First-principles data

r2SCAN meta-GGA predicts that Y3Mg2Rh3Zn in No. 38 has a closest Rh–Zn contact distance of 2.60 Å, a closest Mg–Rh contact distance of 2.67 Å and a closest Y–Rh contact distance of 2.88 Å.